Compound  Symmetry  System  Theory  Remark  Result  measured
orthorhombic Ta₃Zr₃Si₄  Amm2, No. 38  -  PET-OMat-S (machine-learned potential)  -  modulus of rigidity (Hill average) 105.7 GPa; Hill-averaged Young's modulus 262.6 GPa; ν_H 0.243; v_L (polycrystal) 5.885 km s⁻¹; transverse acoustic velocity v_T in polycrystalline form 3.431 km s⁻¹; Debye temperature Θ_D from the average sound velocity 439.1 K  -
tetragonal TlHBr₂  I4/mcm, No. 140  -  DFT-r2SCAN  -  modulus of rigidity (Hill average) 6.94 GPa; Hill-averaged Young's modulus 18.34 GPa; c11 30.22 GPa; c12 18.07 GPa; c13 12.60 GPa  -
rhombohedral HfCaCl₆  R-3, No. 148  -  DFT (LDA)  -  modulus of rigidity (Hill average) 14.95 GPa; Hill-averaged Young's modulus 38.89 GPa; c11 53.26 GPa; c12 19.64 GPa; c13 23.92 GPa  -
orthorhombic Ru₂DyBP  Cmcm, No. 63  -  MACE-MPA-0 (machine-learned potential)  -  modulus of rigidity (Hill average) 61.75 GPa; Hill-averaged Young's modulus 166.4 GPa; ν_H 0.347; v_L (polycrystal) 5.432 km s⁻¹; transverse acoustic velocity v_T in polycrystalline form 2.627 km s⁻¹; Debye temperature Θ_D from the average sound velocity 355.8 K  -
rock-salt SrO  Fm-3m  -  rev-vdW-DF2  -  modulus of rigidity (Hill average) 59.48 GPa; Hill-averaged Young's modulus 146.5 GPa; ν_H 0.232; v_L (polycrystal) 5.838 km s⁻¹; transverse acoustic velocity v_T in polycrystalline form 3.451 km s⁻¹; Debye temperature Θ_D from the average sound velocity 440.7 K  shear modulus 59 GPa (cubic, 293 K, polycrystal average from single-crystal data), Young's modulus 143 GPa (cubic, polycrystal, 293 K), Poisson's ratio 0.212 (300 K, Hill average of single-crystal elastic constants), longitudinal speed of sound 5.817 km/s (rock salt, single crystal, 298 K, Hill average from single-crystal constants, ultrasonic pulse), transverse speed of sound 3.43 km/s (rock salt, single crystal, 300 K, Hill average from single-crystal constants, ultrasonic pulse), Debye temperature 437.8 K (rock salt, 298 K, from elastic constants, Hill average of single-crystal elastic constants, ultrasonic pulse)
orthorhombic Mg₂Ni₃Pt₃  Pmmm, No. 47  fixed Pt₃Ni₃Zn₂ cell  SevenNet-0 (machine-learned potential)  -  modulus of rigidity (Hill average) 48.06 GPa; Hill-averaged Young's modulus 132.9 GPa; ν_H 0.383; v_L (polycrystal) 4.504 km s⁻¹; transverse acoustic velocity v_T in polycrystalline form 1.962 km s⁻¹; Debye temperature Θ_D from the average sound velocity 277.3 K  -
tetragonal Ni₂MoCrTi₄  P4/mmm, No. 123  -  SevenNet-l3i5 (machine-learned potential)  -  modulus of rigidity (Hill average) 41.06 GPa; Hill-averaged Young's modulus 113.9 GPa; c11 226.7 GPa; c12 155.1 GPa; c13 134.4 GPa; c33 217.3 GPa  -
monoclinic Ag₂AuTe₂  C2/m, No. 12  -  PET-OMat-S (machine-learned potential)  -  modulus of rigidity (Hill average) 9.71 GPa; Hill-averaged Young's modulus 26.41 GPa; ν_H 0.360; v_L (polycrystal) 2.254 km s⁻¹; transverse acoustic velocity v_T in polycrystalline form 1.053 km s⁻¹; Debye temperature Θ_D from the average sound velocity 120.2 K  -
tetragonal InSc₂YN  P4/mmm, No. 123  -  MACE-MPA-0 (machine-learned potential)  -  modulus of rigidity (Hill average) 67.74 GPa; Hill-averaged Young's modulus 161.7 GPa; c11 155.6 GPa; c12 70.36 GPa; c13 41.91 GPa; c33 171.8 GPa  -
tetragonal InTa₈  I4/mmm, No. 139  -  PET-OMat-S (machine-learned potential)  -  modulus of rigidity (Hill average) 56.33 GPa; Hill-averaged Young's modulus 152.0 GPa; c11 211.1 GPa; c12 155.1 GPa; c13 139.9 GPa; c33 220.6 GPa  -
trigonal RaP₂O₆  P-31m, No. 162  fixed RaAs₂O₆ cell  DFT-PBEsol  -  modulus of rigidity (Hill average) 56.75 GPa; Hill-averaged Young's modulus 133.3 GPa; c11 195.2 GPa; c12 31.46 GPa; c13 11.91 GPa  -
rhombohedral Cu₂Pd₃  R-3m, No. 166  -  SevenNet-l3i5 (machine-learned potential)  -  modulus of rigidity (Hill average) 54.82 GPa; Hill-averaged Young's modulus 148.7 GPa; c11 272.4 GPa; c12 133.7 GPa; c13 117.3 GPa; c33 268.2 GPa  -
cubic Mg₄Se₃S  P-43m, No. 215  -  DFT-r2SCAN  -  modulus of rigidity (Hill average) 18.41 GPa; Hill-averaged Young's modulus 49.43 GPa; c11 65.98 GPa; c12 45.41 GPa; c44 27.18 GPa  -
monoclinic ULi₃O₄  P2/c, No. 13  -  SevenNet-l3i5 (machine-learned potential)  -  modulus of rigidity (Hill average) 28.38 GPa; Hill-averaged Young's modulus 74.95 GPa; maximum phonon frequency at Γ (simulation cell) 670.1 cm⁻¹; energy relative to the ordered I4/mmm structure 49.21 meV per atom; ν_H 0.320; v_L (polycrystal) 4.230 km s⁻¹  -
tetragonal AuNi₉Si₂  P4/mmm, No. 123  -  SevenNet-l3i5 (machine-learned potential)  -  modulus of rigidity (Hill average) 59.63 GPa; Hill-averaged Young's modulus 162.7 GPa; c11 247.8 GPa; c12 169.5 GPa; c13 178.5 GPa; c33 251.0 GPa  -
hexagonal Au₇Mo  P-6m2, No. 187  -  EAM (force field)  -  modulus of rigidity (Hill average) 28.39 GPa; Hill-averaged Young's modulus 80.41 GPa; c11 204.7 GPa; c12 149.6 GPa; c13 125.7 GPa; c33 226.8 GPa  -
rhombohedral YLaP₂  R-3m, No. 166  -  MACE-MPA-0 (machine-learned potential)  -  modulus of rigidity (Hill average) 52.49 GPa; Hill-averaged Young's modulus 128.3 GPa; c11 140.6 GPa; c12 38.13 GPa; c13 48.14 GPa; c33 142.6 GPa  -
Au2AlGaSSe3  P1  on the lattice of Ag2AlGaSSe3  PET-MAD-S 1.6 (machine-learned potential)  -  modulus of rigidity (Hill average) 12.74 GPa; Hill-averaged Young's modulus 34.00 GPa; ν_H 0.335; v_L (polycrystal) 2.780 km s⁻¹; transverse acoustic velocity v_T in polycrystalline form 1.385 km s⁻¹; Debye temperature Θ_D from the average sound velocity 161.0 K  -
orthorhombic Cr₅Nb  Cmmm, No. 65  -  SevenNet-l3i5 (machine-learned potential)  -  modulus of rigidity (Hill average) 40.18 GPa; Hill-averaged Young's modulus 112.9 GPa; ν_H 0.405; v_L (polycrystal) 5.748 km s⁻¹; transverse acoustic velocity v_T in polycrystalline form 2.298 km s⁻¹; Debye temperature Θ_D from the average sound velocity 331.0 K  -
orthorhombic SnCo₄Ge  Pmc2₁, No. 26  -  PET-OMat-S (machine-learned potential)  -  modulus of rigidity (Hill average) 63.58 GPa; Hill-averaged Young's modulus 168.9 GPa; ν_H 0.328; v_L (polycrystal) 5.170 km s⁻¹; transverse acoustic velocity v_T in polycrystalline form 2.615 km s⁻¹; Debye temperature Θ_D from the average sound velocity 374.0 K  -
tetragonal GeCO₄  I-4, No. 82  -  vdW-DF-cx  -  modulus of rigidity (Hill average) 36.83 GPa; Hill-averaged Young's modulus 93.47 GPa; c11 118.5 GPa; c12 13.96 GPa; c13 62.14 GPa  -
Pd2NiSn4  R-3m  -  SevenNet-l3i5 (machine-learned potential)  -  modulus of rigidity (Hill average) 19.55 GPa; Hill-averaged Young's modulus 54.44 GPa; c11 106.2 GPa; c12 76.12 GPa; c13 73.02 GPa; c33 102.0 GPa  -
rhombohedral Zn₂Hg₂CdS₅  R3m, No. 160  -  MACE-MPA-0+D3(BJ) (machine-learned potential)  -  modulus of rigidity (Hill average) 17.26 GPa; Hill-averaged Young's modulus 47.43 GPa; c11 82.98 GPa; c12 48.61 GPa; c13 47.43 GPa; c33 115.7 GPa  -
hexagonal Ag₃Ir₂Sc₃  P-62m, No. 189  -  SevenNet-l3i5 (machine-learned potential)  -  modulus of rigidity (Hill average) 33.83 GPa; Hill-averaged Young's modulus 92.21 GPa; c11 174.5 GPa; c12 95.84 GPa; c13 88.22 GPa; c33 129.4 GPa  -
CaSnS2  Fd-3m  -  PET-OMat-S+D3(BJ) (machine-learned potential)  -  modulus of rigidity (Hill average) 33.04 GPa; Hill-averaged Young's modulus 83.40 GPa; maximum phonon frequency at Γ (simulation cell) 240.4 cm⁻¹; energy relative to the ordered P4/mmm structure 35.85 meV per atom; ν_H 0.262; v_L (polycrystal) 5.118 km s⁻¹  -
NaCa4Ta3O12  Im-3m  -  DFT-PBEsol  -  modulus of rigidity (Hill average) 61.57 GPa; Hill-averaged Young's modulus 162.1 GPa; c11 318.5 GPa; c12 60.98 GPa; c44 35.70 GPa  -
trigonal CsGeBiI₆  P312, No. 149  -  vdW-DF-C09  doubtful: it relaxed to a cell whose proportions differ from the given one's by over 8%  modulus of rigidity (Hill average) 3.35 GPa; Hill-averaged Young's modulus 9.27 GPa; c11 23.68 GPa; c12 16.03 GPa; c13 9.41 GPa  -
tetragonal PbSrBa  P4/nmm, No. 129  fixed BaCaPb cell  N12  -  modulus of rigidity (Hill average) 10.94 GPa; Hill-averaged Young's modulus 29.00 GPa; c11 41.76 GPa; c12 15.71 GPa; c13 22.08 GPa; c33 48.33 GPa  -
NiAu2  C2/m  -  EAM (force field)  -  modulus of rigidity (Hill average) 32.91 GPa; Hill-averaged Young's modulus 92.13 GPa; ν_H 0.400; v_L (polycrystal) 3.439 km s⁻¹; transverse acoustic velocity v_T in polycrystalline form 1.406 km s⁻¹; Debye temperature Θ_D from the average sound velocity 191.9 K  -
triclinic C₁₀F₂₂  P-1, No. 2  -  r2SCAN+D3(BJ)  -  modulus of rigidity (Hill average) 4.85 GPa; Hill-averaged Young's modulus 12.70 GPa; ν_H 0.309  -
cubic SnRhTiLi  F-43m, No. 216  fixed LiZrRhSn cell  DFT (LDA)  -  modulus of rigidity (Hill average) 50.96 GPa; Hill-averaged Young's modulus 130.8 GPa; c11 145.5 GPa; c12 78.13 GPa; c44 67.24 GPa  -
tetragonal RuVTa₆  I4/mmm, No. 139  -  PET-MAD-S 1.6 (machine-learned potential)  -  modulus of rigidity (Hill average) 75.42 GPa; Hill-averaged Young's modulus 196.1 GPa; c11 266.4 GPa; c12 123.7 GPa; c13 111.0 GPa; c33 248.6 GPa  -